Computed values

| formula | space group | system | theory | result |
|---|---|---|---|---|
| monoclinic Zr2TiSnTe8 | P2/m, No. 10 | - | PBE+D3(BJ) | length of lattice vector a 6.398 Å; lattice constant b 7.926 Å; lattice parameter c 6.792 Å; mass density 6.605 g/cm³; mean nearest-neighbour distance 2.818 Å; interaxial angle β in the conventional cell 90.83 ° |
| orthorhombic La3CoSnO8 | Cmcm, No. 63 | - | PBE+U | length of lattice vector a 6.108 Å; lattice constant b 16.94 Å; lattice parameter c 7.631 Å |
| MgCdZn2Te4 | Cm | +1.5% biaxial strain in the (001) plane | DFT-PBE | length of lattice vector a 15.13 Å; lattice constant b 4.562 Å; lattice parameter c 7.743 Å; mass density 4.919 g/cm³; mean nearest-neighbour distance 2.729 Å; shortest center-to-vertex distance in the Te coordination polyhedron 2.686 Å |
| NaAg2PS4 | I-42m | -2.4% uniaxial strain along [001] | DFT (LDA) | length of lattice vector a 6.022 Å; lattice parameter c 9.154 Å; mass density 3.981 g/cm³; mean nearest-neighbour distance 2.245 Å; shortest center-to-vertex distance in the S coordination polyhedron 2.051 Å; longest S–neighbour distance in the first coordination sphere 2.051 Å |